Simulation summary

Calculations on Au2SbI [No. 2] with r2SCAN+rVV10 yield a mean atomic volume of 27 Å³/atom. Calculations on Li4O3 [R3m] with r2SCAN yield a ΔHf of -1.7 eV/atom. With r2SCAN+rVV10, we obtain for Bi7CoSc [No. 156] a ΔHf of -0.1 eV/atom. Calculations on CuZnGaSe2S [C222] with HSE06 yield a net magnetic moment μ of 0.0 μB per atom. With r2SCAN, we obtain for In2Mg2BaN4 [No. 88] a mean atomic volume of 15 Å³/atom. Calculations on NbScF7 [No. 4] with r2SCAN+rVV10 yield a net magnetic moment μ of 0.0 μB per atom. With r2SCAN, we obtain for the (211) facet of SnZn2GeP4 [No. 82] an E_surf of 0.9 J m⁻². Calculations on PbPd8 [No. 139] (double counting: fixed, bands: r2scan, kelvin: 600) with r2SCAN+DMFT at 600 K with a fixed double counting, paramagnetic yield a charge gap of the paramagnetic DMFT solution of 0.0 eV, an effective mass enhancement from dynamical mean-field theory of 1.10, a maximum persistent local magnetic moment along one axis in the paramagnetic state (DMFT) of 0.10 μB and a maximum root-mean-square z component of the instantaneous local moment in DMFT of 0.64 μB.